Formula & Case & Method & Remark & Result \\
\hline
clean tungsten (110) surface & bis(ethylbenzene)molybdenum adsorbed on a full inhibitor layer of ethanol (bound by EtOH → C2H5O* + ½ H2; 6.7 per nm²), 1.48 nm² slab cell, gas phase at 10 Pa & transition-state theory on r²SCAN+rVV10 & not checked against measurements; with estimated vibrations & log10 of the equilibrium fractional coverage by the intact molecule, ignoring reactions (250 °C) -8.4 \\
amorphous Si$_3$N$_4$ surface with 4.3 NH$_2$ nm⁻² and 4.3 NH nm⁻² & tetrakis(dimethylamido)molybdenum adsorbed on a full inhibitor layer of acetic acid (bound by AcOH + NH2* → C2H3O2* + NH3; 4.3 per nm²), 1.16 nm² slab cell, gas phase at 10 Pa & transition-state theory on optB88-vdW//r²SCAN+rVV10 & not checked against measurements; one patch of a glass that a learned potential made; the slab has a lower form; with estimated vibrations & log10 of the equilibrium fractional coverage by the intact molecule, ignoring reactions (250 °C) -6.5 \\
clean ruthenium (0001) surface & HfCl4 adsorbed on a full inhibitor layer of thiophene (bound by thiophene → C4H4S*; 2.5 per nm²), less one molecule per cell,, 1.57 nm² slab cell, gas phase at 10 Pa & transition-state theory on rev-vdW-DF2//r²SCAN+rVV10 & not checked against measurements; with estimated vibrations & log10 of the equilibrium fractional coverage by the intact molecule, ignoring reactions (250 °C) -0.5 \\
(2×1)-reconstructed Si$_{0.5}$Ge$_{0.5}$(100) with each dimer atom capped by one Cl & GeH4 adsorbed, 1.22 nm² slab cell, gas phase at 10 Pa & transition-state theory on ωB97M-V//r²SCAN+rVV10 & not checked against measurements; one random arrangement of the alloy & log10 of the equilibrium fractional coverage by the intact molecule, ignoring reactions (250 °C) -8.4 \\
clean copper (111) surface & tetrakis(dimethylamido)zirconium adsorbed on a full inhibitor layer of acetic acid (bound by AcOH → C2H3O2* + ½ H2; 6.7 per nm²), less one molecule per cell,, 1.48 nm² slab cell, gas phase at 10 Pa & transition-state theory on optB88-vdW//r²SCAN+rVV10 & not checked against measurements; with estimated vibrations & log10 of the equilibrium fractional coverage by the intact molecule, ignoring reactions (250 °C) -6.4 \\
amorphous SiO$_2$ surface bearing 4.1 OH groups per nm² & MoO2Cl2 adsorbed on a full inhibitor layer of pyridine (bound by pyridine → pyridine*; 2.1 per nm²), less one molecule per cell,, 1.45 nm² slab cell, gas phase at 10 Pa & transition-state theory on optB88-vdW//r²SCAN+rVV10 & not checked against measurements; one patch of a glass that a learned potential made; the slab has a lower form; with estimated vibrations & log10 of the equilibrium fractional coverage by the intact molecule, ignoring reactions (400 °C) -5.2 \\
pristine (100) surface of TiN & Mo(C6H6)2 adsorbed on a full inhibitor layer of bis(dimethylamino)dimethylsilane (bound by SiMe2(NMe2)2 → SiC4H12N* + C2H6N*; 1.1 per nm²), less one molecule per cell,, 1.78 nm² slab cell, gas phase at 10 Pa & transition-state theory on r²SCAN+rVV10 & not checked against measurements; a structure isn't fully relaxed; its electronic state is in doubt; with estimated vibrations & log10 of the equilibrium fractional coverage by the intact molecule, ignoring reactions (250 °C) -3.9 \\
amorphous TiO2 with 4.1 OH per nm² & H2O adsorbed on a full inhibitor layer of (dimethylamino)trimethylsilane (bound by SiMe3(NMe2) + H* → SiC3H9* + C2H7N; 3.4 per nm²), 1.46 nm² cell, gas at 10 Pa & transition-state theory on optB88-vdW//r²SCAN+rVV10 & r2SCAN+rVV10 missed its lab check on layers' densities and losses; one patch of a glass that a learned potential made & log10 of the equilibrium fractional coverage by the intact molecule, ignoring reactions (250 °C) -7.1 \\
amorphous Ta$_2$O$_5$ surface bearing 4.7 OH groups per nm² & H2 adsorbed on a full inhibitor layer of butanethiol (bound by BuSH + OH* → C4H9S* + H2O; 3.1 per nm²), 1.27 nm² slab cell, gas phase at 10 Pa & transition-state theory on r²SCAN+rVV10 & this method missed its lab check on layers' densities and losses; one patch of a glass that a learned potential made; the slab has a lower form & log10 of the equilibrium fractional coverage by the intact molecule, ignoring reactions (250 °C) -8.7 \\
amorphous Al$_2$O$_3$ surface bearing 7.2 OH groups per nm² & SiCl4 adsorbed, 1.11 nm² slab cell, gas phase at 10 Pa & transition-state theory on r²SCAN+rVV10 & not checked against measurements; includes a surface proton's move; one patch of a glass that a learned potential made; the slab has a lower form & log10 of the equilibrium fractional coverage by the intact molecule, ignoring reactions (250 °C) -5.3 \\
clean amorphous HfO$_2$ & MoCl5 adsorbed on a full inhibitor layer of butanethiol (bound by BuSH → C4H9S* + H*; 0.8 per nm²), 1.19 nm² slab cell, gas phase at 10 Pa & transition-state theory on optB88-vdW//r²SCAN+rVV10 & not checked against measurements; one patch of a glass that a learned potential made; with estimated vibrations & log10 of the equilibrium fractional coverage by the intact molecule, ignoring reactions (400 °C) 0.0 \\
Cu$_2$O(100) slab with 5.6 bridge-bonded OH per nm² (native Cu oxide model) & tricarbonyl(trimethylenemethane)ruthenium adsorbed on a full inhibitor layer of butylphosphonic acid (bound by BuPO3H2 + OH* → PC4H10O3* + H2O; 5.6 per nm²), 1.43 nm² slab cell, gas phase at 10 Pa & transition-state theory on HSE06-D3(BJ)//r²SCAN+rVV10 & not checked against measurements; with estimated vibrations & log10 of the equilibrium fractional coverage by the intact molecule, ignoring reactions (250 °C) -10.9 \\
Si(100)-(2×1):H with one H per dimer atom & methylsilane adsorbed, 1.18 nm² slab cell, gas phase at 10 Pa & transition-state theory on r²SCAN+rVV10 & not checked against measurements & log10 of the equilibrium fractional coverage by the intact molecule, ignoring reactions (250 °C) -9.2 \\
clean molybdenum (110) surface & HfCl4 adsorbed on a full inhibitor layer of butylphosphonic acid (bound by BuPO3H2 → PC4H10O3* + ½ H2; 5.9 per nm²), 1.54 nm² slab cell, gas phase at 10 Pa & transition-state theory on rev-vdW-DF2//r²SCAN+rVV10 & not checked against measurements; with estimated vibrations & log10 of the equilibrium fractional coverage by the intact molecule, ignoring reactions (250 °C) -10.4 \\